Calculations on C diffusing interstitially in tantalum (space group Im-3m) with r2SCAN meta-GGA (remark: this method missed its lab check on diffusivities) yield an activation barrier for 3D migration neglecting zero-point vibrational energy of 1.55 eV and a migration energy for three-dimensional diffusion including zero-point energy of 1.51 eV. With PBEsol on rescaled r2SCAN geometries, we obtain for H diffusing interstitially in titanium monosilicide (space group Pnma) (remark: not checked against measurements) an activation barrier for 3D migration neglecting zero-point vibrational energy of 0.87 eV and a ZPE-corrected 3D migration barrier (ZPE from r2SCAN) of 0.89 eV. With r2SCAN meta-GGA, we obtain for O migration by the interstitial mechanism in Os (space group P63/mmc) (remark: this method missed its lab check on diffusivities; reaching this path from the most stable site may cost more) an activation barrier for 3D migration neglecting zero-point vibrational energy of 2.33 eV and a migration energy for three-dimensional diffusion including zero-point energy of 2.28 eV. With PBEsol on rescaled r2SCAN geometries, we obtain for O diffusing interstitially in Al1 Sc1 (space group Pm-3m) (remark: not checked against measurements) an activation barrier for 3D migration neglecting zero-point vibrational energy of 2.17 eV and a ZPE-corrected 3D migration barrier (ZPE from r2SCAN) of 2.16 eV. With r2SCAN+rVV10 on rescaled r2SCAN geometries, we obtain for H diffusing interstitially in titanium (space group P6_3/mmc) (remark: the same calculation in r2SCAN missed its lab check on activation energies) an activation barrier for 3D migration neglecting zero-point vibrational energy of 0.57 eV and a ZPE-corrected 3D migration barrier (ZPE from r2SCAN) of 0.59 eV. Calculations on O diffusing interstitially in Al1 Mo3 (space group Pm-3n) with r2SCAN meta-GGA (remark: not checked against measurements) yield an activation barrier for 3D migration neglecting zero-point vibrational energy of 0.48 eV and a migration energy for three-dimensional diffusion including zero-point energy of 0.44 eV. Calculations on S migration by the interstitial mechanism in Al3Sc (space group Pm-3m) with RPBE on rescaled r2SCAN geometries (remark: not checked against measurements) yield an activation barrier for 3D migration neglecting zero-point vibrational energy of 0.71 eV and a ZPE-corrected 3D migration barrier (ZPE from r2SCAN) of 0.72 eV. Calculations on F diffusing interstitially in nickel monoaluminide (space group Pm-3m) with PBEsol on rescaled r2SCAN geometries (remark: not checked against measurements) yield an activation barrier for 3D migration neglecting zero-point vibrational energy of 0.23 eV and a ZPE-corrected 3D migration barrier (ZPE from r2SCAN) of 0.21 eV. Calculations on F migration by the interstitial mechanism in CoAl (space group Pm-3m) with RPBE on rescaled r2SCAN geometries (remark: not checked against measurements; run without spin, though r2SCAN would give the crystal moments) yield an activation barrier for 3D migration neglecting zero-point vibrational energy of 0.13 eV and a ZPE-corrected 3D migration barrier (ZPE from r2SCAN) of 0.11 eV. Calculations on Br diffusing interstitially in iridium (space group Fm-3m) with r2SCAN+rVV10 on rescaled r2SCAN geometries (remark: not checked against measurements; the small cell strains the interstitial, raising its energy; the small cell strains the saddle, raising its energy) yield an activation barrier for 3D migration neglecting zero-point vibrational energy of 1.37 eV and a ZPE-corrected 3D migration barrier (ZPE from r2SCAN) of 1.35 eV. With r2SCAN meta-GGA, we obtain for H diffusing interstitially in ruthenium monosilicide (space group Pm-3m) (remark: not checked against measurements) an activation barrier for 3D migration neglecting zero-point vibrational energy of 0.17 eV and a migration energy for three-dimensional diffusion including zero-point energy of 0.11 eV. Calculations on O diffusing interstitially in cobalt monosilicide (space group P2_13) with r2SCAN meta-GGA (remark: not checked against measurements) yield an activation barrier for 3D migration neglecting zero-point vibrational energy of 1.08 eV and a migration energy for three-dimensional diffusion including zero-point energy of 1.04 eV.